Simulation summary

At the r2SCAN+U+rVV10 level, CsRbFe2Cl8 (space group C2/m) shows a Weiss constant θ of -2.1 K.
According to DFT-r2SCAN, Y$_2$CoGe$_2$ (space group C2/m) has a Weiss constant θ of 133 K.